{"formula": "H-decorated N_O defect in the near-interface region of a-Al2O3 on bixbyite In2O3(001)", "case": "depth into In2O3 (bixbyite) from interface 1: 7.2 Å", "xc": "TASK", "remark": "one site in one model; the passivant doesn't stay bonded at the defect; the same calculation in HSE06 missed its lab check", "transition level above valence band of bixbyite In2O3 (+3/0) [eV]": 0.37}